First-principles data

Crystal  Case  Theory  Remark  Result
hydroxylated (001) face of monoclinic-phase HfO₂ with bridge-bonded OH at an areal density of 7.6 nm⁻²  band of the Hf-O stretch of O bonded to three Hf (mixed with the antisymmetric Hf-O stretch of O bonded to three Hf; the lower in wavenumber of 2 such; one mode per cell) at the reacting site after the step O-H* + O-HfCl3* → (O)2HfCl2* + HCl (earlier: HfCl4 binds at O-H and loses Cl as HCl; one surface proton had also moved), 1.1 nm² cell  r2SCAN+rVV10  such values missed their lab check in r2SCAN+rVV10; the product may have lower forms; less sure, as it couples to atoms that were held  ν̃_harm 412 cm-1
wurtzite GaN  H–Mn defect pair (Hᵢ–Mn_Ga), charge +1, spin 2, about Cs symmetry, nucleus: Mn with 4 N at 1.89 to 2.43 Å, 1 H at 1.94 Å and 2 Ga at 2.72 Å, part of the defect and with the most spin  PBEsol on HSE06 geometries  -  spin density integrated over the atom's Voronoi cell 3.388 electrons
single Ir adatom on the Pt(100) surface  -  PBEsol  the same calculation in r2SCAN+rVV10 missed its lab check on barriers; functionals disagree on its spin  minimum activation energy for surface diffusion by hopping 1.514 eV; exchange diffusion barrier with a surface atom 0.234 eV
atomic H adsorbed on δ-Ni₂Si(100) (indexed with b < a < c, Ni termination) pre-dosed to 8.6 SiCl per nm²  1.05 nm² cell  rev-vdW-DF2  an adsorbed state may be short-lived; the layer has a lower arrangement that the search missed  d_min(H–Ni), adsorbate H to surface Ni 1.57 Å; d_min(H–Si), adsorbate H to surface Si 1.77 Å